When the (001) surface plane of Fe₂Ni₅ [No. 15] (12.7 Å film) is calculated with r2SCAN meta-GGA, the mean distance to the nearest neighbour is 2.407 Å, the distance between the film's outermost nuclei is 12.05 Å and the shortest distance between two atoms is 2.317 Å.

We ran r2SCAN meta-GGA on the (110) surface plane of NbCr [No. 221] (8.7 Å film) and found that its mean distance to the nearest neighbour is 2.594 Å, its distance between the film's outermost nuclei is 6.481 Å and its shortest distance between two atoms is 2.568 Å.

We ran HSE06 hybrid DFT on the (010) surface plane of InSb₂Se [No. 2] (13.9 Å film) and found that its mean distance to the nearest neighbour is 2.747 Å, its distance between the film's outermost nuclei is 12.52 Å and its shortest distance between two atoms is 2.664 Å.

We ran r2SCAN meta-GGA on the (001) surface of Sc2CoSiGe [C2/m] (8.3 Å film) and found that its mean distance to the nearest neighbour is 2.494 Å, its distance between the film's outermost nuclei is 6.420 Å and its shortest distance between two atoms is 2.242 Å.

We ran r2SCAN meta-GGA on a two-dimensional crystal of W₂SnTe₃SSe₂ and found that its mean distance to the nearest neighbour is 2.594 Å, its height between the outermost atoms is 4.044 Å, its lattice constant a is 3.414 Å, its lattice constant b is 19.60 Å, its mean distance from S to its 3 nearest neighbours is 2.550 Å and its mean distance from Te to its 3 nearest neighbours is 2.865 Å.

We ran r2SCAN meta-GGA on the (0001) surface plane of Co₃Ga₄ [No. 166] (12.8 Å film) and found that its mean distance to the nearest neighbour is 2.410 Å, its distance between the film's outermost nuclei is 11.28 Å and its shortest distance between two atoms is 2.372 Å.

When the (112̄0) surface plane of Mn₂AuC [No. 166] (5.8 Å film) is calculated with GGA-PBEsol, the mean distance to the nearest neighbour is 2.082 Å, the distance between the film's outermost nuclei is 4.214 Å and the shortest distance between two atoms is 1.882 Å.

When the (101) surface of Cr5Rh [P4/mmm] (10.8 Å film) is calculated with GGA-PBEsol (remark: doubtful), the mean distance to the nearest neighbour is 2.384 Å, the distance between the film's outermost nuclei is 9.782 Å and the shortest distance between two atoms is 2.149 Å.

When the (10-10) surface of Pd6Sn2Si [P-62m] (6.0 Å film) is calculated with r2SCAN meta-GGA, the mean distance to the nearest neighbour is 2.529 Å, the distance between the film's outermost nuclei is 4.211 Å and the shortest distance between two atoms is 2.419 Å.

We ran r2SCAN meta-GGA on the (110) surface plane of V₂Pd₃ [No. 139] (5.7 Å film) and found that its mean distance to the nearest neighbour is 2.545 Å, its distance between the film's outermost nuclei is 3.998 Å and its shortest distance between two atoms is 2.491 Å.

When the (100) surface plane of FePt₂Ni [No. 119] (5.6 Å film) is calculated with r2SCAN meta-GGA, the mean distance to the nearest neighbour is 2.558 Å, the distance between the film's outermost nuclei is 3.734 Å and the shortest distance between two atoms is 2.509 Å.

We ran HSE06 hybrid DFT on the (001) surface plane of CsTl₂NbTe₄ [No. 121] (18.0 Å film) and found that its mean distance to the nearest neighbour is 2.956 Å, its distance between the film's outermost nuclei is 16.65 Å and its shortest distance between two atoms is 2.594 Å.

When the (110) surface plane of RhNiCuZn [No. 216] (4.1 Å film) is calculated with r2SCAN meta-GGA, the mean distance to the nearest neighbour is 2.480 Å, the distance between the film's outermost nuclei is 2.561 Å and the shortest distance between two atoms is 2.476 Å.

When the (100) surface plane of K₂CdSiTe₄ [No. 121] (12.7 Å film) is calculated with HSE06 hybrid DFT, the mean distance to the nearest neighbour is 2.832 Å, the distance between the film's outermost nuclei is 11.57 Å and the shortest distance between two atoms is 2.527 Å.

When the (112̄0) surface plane of CoCu₃ [No. 187] (7.5 Å film) is calculated with GGA-PBEsol, the mean distance to the nearest neighbour is 2.397 Å, the distance between the film's outermost nuclei is 6.136 Å and the shortest distance between two atoms is 2.272 Å.

We ran r2SCAN meta-GGA on the (100) surface plane of ScZrS [No. 129] (3.6 Å film) and found that its mean distance to the nearest neighbour is 2.573 Å, its distance between the film's outermost nuclei is 2.340 Å and its shortest distance between two atoms is 2.479 Å.

When a (001)-oriented film of Pd₂Te (about 12 Å thick, with Ag for the outermost Pd) is calculated with GGA-PBEsol, the mean distance to the nearest neighbour is 2.746 Å, the height between the outermost atoms is 11.29 Å and the distance from a replaced site to the nearest atom of the rest of the film is 2.849 Å.

When the (110) surface of AgCuSn [F-43m] (4.3 Å film) is calculated with r2SCAN meta-GGA, the mean distance to the nearest neighbour is 2.586 Å, the distance between the film's outermost nuclei is 2.117 Å and the shortest distance between two atoms is 2.576 Å.

We ran r2SCAN meta-GGA on the (100) surface plane of Hg₂SeTe [No. 115] (15.7 Å film) and found that its mean distance to the nearest neighbour is 2.702 Å, its distance between the film's outermost nuclei is 14.14 Å and its shortest distance between two atoms is 2.598 Å.

We ran r2SCAN meta-GGA on the (010) surface plane of Ag₂GeS₃ [No. 9] (6.0 Å film) and found that its mean distance to the nearest neighbour is 2.280 Å, its distance between the film's outermost nuclei is 4.816 Å and its shortest distance between two atoms is 2.151 Å.

When a sheet of BiSb5Se6Te3 [Cm] (2 layers) is calculated with r2SCAN+D3(BJ), the mean distance to the nearest neighbour is 2.860 Å, the height between the outermost atoms is 17.09 Å and the mean spacing of the layers is 9.906 Å.

We ran r2SCAN+rVV10 on a two-dimensional crystal of Ge₄Se₃Te [No. 11] (2 layers) and found that its mean distance to the nearest neighbour is 2.561 Å, its height between the outermost atoms is 8.270 Å and its mean spacing of the layers is 5.507 Å.

We ran r2SCAN meta-GGA on the (112̄0) surface plane of TaNbN₂ [No. 187] (7.3 Å film) and found that its mean distance to the nearest neighbour is 2.139 Å, its distance between the film's outermost nuclei is 5.741 Å and its shortest distance between two atoms is 2.037 Å.

We ran r2SCAN meta-GGA on the (010) surface plane of Ga [No. 63] (12.0 Å film) and found that its mean distance to the nearest neighbour is 2.723 Å, its distance between the film's outermost nuclei is 10.07 Å and its shortest distance between two atoms is 2.691 Å.